Computed values

Crystal & Symmetry & System & Functional & Remark & Result \\
\hline
monoclinic Sn$_5$Si$_4$C$_3$ & Cm & - & SCAN & doubtful & density of states within about 0.4 eV of the Fermi energy 0.255 states/eV per atom \\
trigonal TiS$_2$ & P-3m1 & nanosheet, 1-layer-thick film & PBE+D3(BJ) & - & cleavage energy E$_{cl}$ 0.53 J/m² \\
hexagonal Li$_3$P & - & (10-10) surface plane, 3.6 Å thick film & DFT-PBE & - & electron affinity χ 2.14 eV \\
trigonal Ti$_3$Nb$_3$Al$_2$C$_4$ & P3m1 & - & DFT-PBE & - & density of states within about 0.4 eV of the Fermi energy 0.337 states/eV per atom \\